Within MACE-MPA-0 (machine-learned potential), Ag5PS4ICl [Pm] is found to have a formation energy referenced to the Amm2 phases of Ag5PS4Cl2 and Ag5PS4I2 of 1.732 meV atom⁻¹.